First-principles data

Nb2AlC MAX phase [P63/mmc], (10-10) surface, 5.4 Å film by DFT (PBEsol) → mean distance to the nearest neighbour 2.276 Å, distance between the film's outermost nuclei 5.727 Å, shortest distance between two atoms 2.132 Å
PtPdSi2 [Pmc21], (010) surface, 6.1 Å film by DFT (PBE) → work function 4.87 eV
TiHfN [#65] by PET-OMAD-S (machine-learned potential) → shear modulus (Hill average) 124.0 GPa, Young's modulus (Hill average) 306.5 GPa
ruthenium metal (Ru) [#225], (110)-oriented surface, d_slab = 6.7 Å by DFT (PBEsol) → surface energy 3.26 J/m²